First-principles data

With r²SCAN, we obtain for Se substituting for C in Zr3AlC2 MAX phase (space group P63/mmc) (1 in 12) a lattice constant a of 3.375 Å, a lattice constant c of 19.91 Å, a mean distance from the doped site to its 6 nearest neighbours of 2.544 Å and a change in volume per atom of 2.268 %. With PET-OMat-S (machine-learned potential), we obtain for Co8Fe4Si3Ge (space group P4/mmm) (remark: doubtful: it relaxed to a cell whose proportions differ from the given one's by over 8%) a transverse speed of sound in a polycrystal of 2.930 km/s and an elastic Debye temperature of 437.7 K.